rocksalt strontium monoxide, shear strain of +2.4% between the [001] and [110] directions | PET-OMAD-S (machine-learned potential) | lowest zone-center optical phonon frequency (negative if imaginary): 194.6 1/cm
RuPt3Ni2 in P3m1 | PET-OMat-S (machine-learned potential) | lowest zone-center optical phonon frequency (negative if imaginary): 30.38 1/cm
cubic Rh₄Sn₃Pb₅ in P4̄3m, #215, uniaxially strained by +2.4% along [110] | GGA-PBEsol | lowest zone-center optical phonon frequency (negative if imaginary): 45.22 1/cm
orthorhombic Si₂Ge₃C in Imm2, #44, +0.5% isotropic strain within the (001) plane | HSE | lowest zone-center optical phonon frequency (negative if imaginary): 106.5 1/cm
Mg3BN3 in P4/mmm | optB88-vdW | lowest zone-center optical phonon frequency (negative if imaginary): 151.8 1/cm
tetragonal ordered ZnS₀.₅Se₀.₅ in P4̄m2, #115 | Stillinger-Weber (force field) | lowest zone-center optical phonon frequency (negative if imaginary): 68.85 1/cm
rhombohedral Sr₂AgSb in R3̄m, #166 | PET-OMat-S (machine-learned potential) | lowest zone-center optical phonon frequency (negative if imaginary): 63.68 1/cm
orthorhombic TiRu₃Al₂ in Cmmm, #65 | GGA-PBEsol | lowest zone-center optical phonon frequency (negative if imaginary): 132.0 1/cm | dimensionless electron–phonon coupling λ_el-ph: 0.393 | electronic mean free path at T = 300 K: 8.072 nm